Calculated properties

With rev-vdW-DF2, we obtain for an ordered monolayer of the carboxylic acid C9H18O2 (R-COOH → RCOO* + ½ H2, R = octyl) on bare tetragonal W2N(001), of the β-Mo2N type (5.46 molecules per nm², 1 per cell) a number of tail bonds in the gauche conformation of 0 per cell, a ⟨N_bonds⟩ (molecule–surface) of 2 per molecule and an average O–W bond length (molecule–surface) of 2.10 Å.

With PBEsol ΔSCF on r2SCAN+rVV10 geometries, we obtain for an O atom (in OH; bonded to H, and to C of the surface) of reacted atomic O (turned into OH (with H from the slab, on C)) on diamond(100)-(2×1), with one H on each dimer atom (coverage 0.99 per nm²) (remark: other products may be lower) an O 1s binding energy (referenced to the vacuum level of the adsorbate-free surface, calibrated to one measured line) of 536.75 eV.

With PBEsol on r2SCAN geometries, we obtain for Y diffusion by exchange with a vacancy in Mo₃Si in Pm3̄n, no. 223 (Mo-site species + V_Mo pair, chemical-potential range cut off by elemental precipitation or spontaneous vacancies, stability against other compounds not imposed) (remark: the same calculation in r2SCAN missed its lab check; diffusion in real samples may be far faster) a Mo-rich activation energy for diffusion via equilibrium vacancies of 5.06 eV and a Si-rich activation energy for diffusion via equilibrium vacancies of 4.57 eV.

Calculations on a N–W defect pair (NO–WHf) in ordered Hf₀.₅Zr₀.₅O₂ in Pc, no. 7 (polar orthorhombic phase, Hf and Zr in alternate (001) planes, charge 0, spin 1/2, on the O site with 2 Hf and 1 Zr at a mean 2.11 Å, about C1 symmetry, nucleus: W with 1 N at 1.77 Å and 5 O at 1.99 to 2.30 Å, part of the defect and with the most spin) with hybrid DFT (HSE06) (remark: transition-metal guests' couplings missed their lab check; the orbital term is left out, and may be large; the isotropic part lacks core polarization; in a test radical the isotropic part was over 25% off the all-electron value) yield an axial hyperfine parameter b for ¹⁸³W (with A∥ = a + 2b) of -35.6 MHz.

Calculations on S_Se–V_Se complex with both defects in the same Se plane of free-standing monolayer 2H-WSe₂ with hybrid DFT (HSE06) (remark: a lower bound, as the guest's own compounds aren't counted; not checked against measurements) yield a neutral-state formation energy at W-rich chemical potentials, with alpha-phase sulfur as the S source of 0.59 eV and a neutral-state formation energy at Se-rich chemical potentials, with alpha-phase sulfur as the S source of 2.53 eV.

Calculations on thermal ALD of TiSi₂ on Si/Ti-terminated C54-TiSi₂(131) (axes a < b < c) from TiCl₄, then SiH₄, then H₂ (doses: 10 Pa for 2 s then 100 Pa for 10 s then 100 Pa for 10 s, with 5 s purges) with a mean-field microkinetic model on rev-vdW-DF2 (worse than guessing on published processes) (remark: this model missed its lab check; some by-products' volatility is assumed; saturation is unsure, as dense layers rebuild the surface; by-products leave only because the model's crowding weakens their binding; self-limited growth) yield a net Si GPC at 400 °C of 1.1 atoms/nm² and a net Ti GPC at 400 °C of 0.55 atoms/nm².

Calculations on a Ge substitutional on Al (GeAl) in zincblende AlAs in F4̄3m, no. 216 (total spin moment of 0 μB in the +1 charge state and 1 μB in the 0 charge state) with DFT (r2SCAN) yield a mass-weighted lattice relaxation ΔQ between the +1 and 0 charge states of 1.68 amu^½ Å and a largest single-atom relaxation between charge states +1 and 0 of 0.08 Å.

With DFT (r2SCAN), we obtain for an O atom (bonded to 3 In and 1 Ga; 2.85 Å from the defect) at an O vacancy holding two H (charge 0; as two H on metals; the missing O was bonded to 3 Ga; nearest metals Ga at 1.6 Å, Ga at 2.1 Å, Ga at 2.4 Å, In at 3.3 Å and Ga at 3.4 Å) in amorphous In-Ga oxide (In:Ga = 1:1) (remark: not checked against measurements; a learned potential made the glass; includes a lasting rearrangement of the glass; with the core hole its sign may differ) an initial-state ΔBE(O 1s) vs. the O mean in the defect-free film of 0.34 eV and an initial-state O 1s core-level binding energy shift relative to the same atom in the defect-free structure of -0.29 eV.

With transition-state theory on RPBE with r2SCAN+rVV10's prefactor, we obtain for a single In atom adsorbed at a close-packed step of Al(100) (remark: the same calculation in r2SCAN+rVV10 missed its lab check on barriers) a rate constant k(25 °C) per path for terrace hops of 2.6e+08 s⁻¹, a rate constant k(100 °C) per path for terrace hops of 1.5e+09 s⁻¹, a rate constant k(250 °C) per path for terrace hops of 1.2e+10 s⁻¹ and a rate constant k(400 °C) per path for terrace hops of 3.6e+10 s⁻¹.

With r2SCAN+rVV10, we obtain for Cl-covered buckled-dimer Si₀.₅Ge₀.₅(100)-p(2×2) (9.8 Cl per nm², starting from the bare surface) (1.23 nm² supercell) (remark: a rebuilt layer, which a real surface needn't reach; from a provisional projection; one random arrangement of the alloy) a mean Cl-Si ICOHP for added chlorine bonded to 1 Si of -7.15 eV and an average covalent bond order ICOBI between Cl and Si for newly added Cl bonded to 1 Si of 0.88.

With ωB97M-V/SMD//B3LYP-D4, we obtain for the wet-etch step in which HF in water breaks the Ga-N bond of the GaN cluster model Ga(OH)F(H₂O)-NHGa(OH)₂(H₂O) (extra explicit waters: 3, etchant: 1 M, path: new group binds to the metal first) (remark: this method missed its lab check; the metal has fewer neighbors than in many solids, so may react far more easily than its film; the metal may hold too few waters; ωB97M-V's barriers on metals are below measured ones; forms with a further bridge, which can be much lower, were left out) a ΔG‡(25 °C, largest rise from reactants or any earlier minimum) of 62.7 kJ/mol and a log10 of the Eyring rate constant per bond (s⁻¹) at 25 °C and 1 M etchant of 1.8.

Calculations on a Co substitutional on B (CoB) in c-BN (charge +1, spin 1/2, about Cs symmetry, nucleus: N with 3 B at 1.52 to 1.56 Å and 1 Co at 1.74 Å, 1.74 Å from the atom with the most spin) with hybrid DFT (HSE06) yield an isotropic part of the nitrogen-14 hyperfine tensor of 10.8 MHz, a ¹⁴N anisotropic hyperfine constant b (A∥ = a + 2b) of 8.14 MHz, an e²Qq/h (¹⁴N) of -0.78 MHz, an asymmetry parameter of the electric-field-gradient (EFG) tensor of 0.45, a net spin within the atom's Voronoi cell of 0.115 electrons and a s-orbital spin population in the atom's PAW sphere of 0.005 electrons.

Calculations on a-Ni₃₀Al₄₅O₂₅ (quenched from the melt, no thermal motion) with PBEsol + Kubo-Greenwood (remark: the same calculation in r2SCAN missed its lab check on glasses; its elements have begun to separate, so it may depend on the cell's size; a learned potential made the glass) yield a residual resistivity of 250 uOhm cm.

With scalar-relativistic r2SCAN, we obtain for the lutetium–mercury neutral-atom pair in isolation (lowest electronic state found, unrestricted calculation) a 2M_S at R = 0.45 Å of 3, a 2M_S at R = 0.5 Å of 1, a 2M_S at R = 0.6 Å of 1, a 2M_S at R = 0.7 Å of 1, a 2M_S at R = 0.8 Å of 1 and a 2M_S at R = 0.9 Å of 1.

Calculations on the band of the bend of OH bonded to Hf and three Mg (one mode per cell) at the reacting site after the step O-H* + Hf(NMe2)4 → O-Hf(NMe2)3* + HNMe2 on MgO(111) hydroxylated to 13.1 bridging OH per nm² (0.9 nm² surface cell) with rev-vdW-DF2 (remark: such values missed their lab check in r2SCAN+rVV10; the product may have lower forms) yield an ω_harm of 811 cm^-1.

Calculations on an O atom (bonded to 3 Hf at 1.97 to 2.78 Å; 3.0 Å from the defect's centre; 4.5 Å into the monoclinic HfO2(010) from the electrode's outer plane) at interstitial O (4.1 Å into the monoclinic HfO2(010) from the electrode's outer plane) in a stack of TiN(001)/m-HfO₂(010)/TiN(001) stack with PBEsol ΔSCF on r2SCAN geometries (remark: atoms' shifts narrowly missed their lab check; one small model of the interface; the stack has a lower, rebuilt form; includes a wider rearrangement of the stack; atoms move off their sites) yield a change in the same atom's O 1s binding energy on introducing the defect of -0.73 eV, an initial-state contribution to the O 1s core-level shift relative to the same atom without the defect of -0.82 eV and a final-state component of the O 1s CLS vs. the same atom in the defect-free cell of 0.09 eV.

With ωB97M-V/SMD//B3LYP-D4, we obtain for the H₃O⁺-assisted cleavage of the Si–N bond of Si(NH₂)F₂-N(SiH₃)₂ (a Si3N4 model cluster) by H₃PO₄ in water (microsolvated by 3 additional H2O, c(preassociated etchant) = 1 mol/L, competing associative path, not the lowest path found) (remark: this method missed its lab check; rough, as a constrained structure stands in for a saddle; ωB97M-V's Si-N barriers are far below those from measured etch rates) a ΔG‡(25 °C, largest rise from reactants or any earlier minimum) of 48.3 kJ/mol.

With ωB97X-D3(BJ), we obtain for the product complex of the gas-phase ligand exchange Cu(acac)2 + Al(C2H5)3 → Cu(C2H5)(acac) + Al(C2H5)2(acac) (doublet; acac: acetylacetonate) a distance between the Cu and O atoms whose bond is broken in the reaction of 2.24 Å, a Cu-O MBO (bond broken on reaction) of 0.16, a distance between the Al and C atoms whose bond is broken in the reaction of 3.88 Å, an Al-C MBO (bond broken on reaction) of 0.00, a Cu-C internuclear distance for the bond formed in going from reactants to products of 1.95 Å and a Mayer bond order for the copper–carbon bond established in the course of the reaction of 0.97.

With LAK on r2SCAN geometries, we obtain for an In atom (bonded to 6 O; 3.82 Å from the defect) at interstitial H (charge -1; as a hydroxyl; nearest metals In at 2.6 Å, In at 2.6 Å, Ga at 2.8 Å, Ga at 2.9 Å and In at 2.9 Å) in amorphous In-Ga-O with In:Ga = 2:1 (remark: such values missed their lab check, which had only other elements; a learned potential made the glass; it may ionize in a larger cell; metals trap two of the electrons, and in HSE06 such forms are almost never as stable as charge +1; includes a lasting rearrangement of the glass) a ¹¹⁵In nuclear quadrupole coupling constant (C_Q) of 275 MHz.

With DFT (r2SCAN), we obtain for Mo in place of Ru at the RuAl(110) / TaN(0001) (WC-type, Ta-terminated) coincidence interface (solute coverage 1 atom per 1.51 nm², 6:10 coincidence cell, 24.7° rotation, TaN strained 1.6% and -0.5%) (remark: not checked against measurements; an idealized interface, with no sites tried inside the TaN) an energy of the solute at its most stable segregation site minus that on a substitutional site in bulk RuAl of -0.05 eV.

With hybrid DFT (HSE06), we obtain for Ti on Zr's site in monoclinic ZrO2 in P21/c (charge -1, spin 1/2, about C1 symmetry, nucleus: O with 3 Zr at 2.13 to 2.25 Å and 1 Ti at 2.20 Å, 2.2 Å from the atom with the most spin) a ¹⁷O hyperfine coupling (A_xx + A_yy + A_zz)/3 of 2.27 MHz, an axial component of the ¹⁷O hyperfine tensor, (A∥ − A_iso)/2 of -1.40 MHz, a ¹⁷O quadrupole coupling constant of -0.59 MHz, an asymmetry parameter of the electric-field-gradient (EFG) tensor of 0.84, a net spin within the atom's Voronoi cell of 0.010 electrons and a N_p↑ − N_p↓ in the atom's PAW sphere of -0.001 electrons.

With PBEsol + non-self-consistent spin-orbit coupling on rescaled r2SCAN geometries, we obtain for a suspended (010)-oriented film, 3.22 nm in thickness, of ZrSi₂ in Cmcm, no. 63 (21-atomic-layer slab, both surfaces Si-terminated, unrelaxed spacing of 2.14 Å to the subsurface Zr layer, T = 300 K, transport along [001]) (remark: not checked against measurements) a ballistic-limit G/W of 16.1 G₀/nm, a ballistic Landauer conductance per cross-sectional area G/A of 0.390 ×10¹⁵ S/m², a ballistic conductance per unit area normalised by its bulk value of 1.04 and a fraction of bulk conductivity at the same constant scattering time of 0.899.

Calculations on the protolytic elimination of HCl from TaCl₄F + HF to form TaCl₃F₂ in the gas phase with transition-state theory with Eckart tunneling on PBE0-D3(BJ)//ωB97X-D3(BJ) (remark: the same calculation in ωB97M-V missed its lab check on rates; overstated, as the saddle lies below the reactants) yield a log10(k_∞/cm³ molecule⁻¹ s⁻¹) at 100 °C of -12.5, a log10(k_∞/cm³ molecule⁻¹ s⁻¹) at 200 °C of -12.6, a log10(k_∞/cm³ molecule⁻¹ s⁻¹) at 300 °C of -12.6 and a log10(k_∞/cm³ molecule⁻¹ s⁻¹) at 400 °C of -12.5.

Calculations on a surface Hf atom (bonded to 4 O and 2 F, and to Cl of the adsorbate; 3.2 Å below the adsorbate-free surface's top heavy atom) beside intact adsorbed HfCl4 on am-HfO₂ with a surface F concentration of 6.7 at./nm² (surface concentration Γ = 0.84 nm⁻²) with HSE06 ΔSCF on r2SCAN+rVV10 geometries (remark: its lab check passed, but had no case like this; one small patch, and a learned potential made the glass; the surface is metastable, as it has a lower form; a bond of the surface opens; less sure for a transition metal in a compound) yield a hafnium 4f7/2 core-electron binding energy shift (ΔCEBE) from the same level in the substrate of 0.84 eV.